[HSE06-D3(BJ)] (0001) surface of β-Si₃N₄ bearing 6.0 OH and 6.0 NH per square nanometer, band of the O-H stretch of hydrogen-bonded OH bonded to Si (3 modes per cell) at the reacting site before the step O-H* + HfCl4 → O-HfCl3* + HCl, in-plane cell area of 1.5 nm²: mean length of the bonds involved in the stretch = 0.968 Å